Crystal & Functional & ΔE$_B$(Si 2p) of the left atom [eV] & Si 2p core-level shift of the right atom [eV] \\
\hline
Si–CH$_2$–Si dimer with H$_3$C on the left and CH$_3$ on the right at +1% applied strain & Quantum ESPRESSO (PBE, equivalent core) & 0.48 & 0.48 \\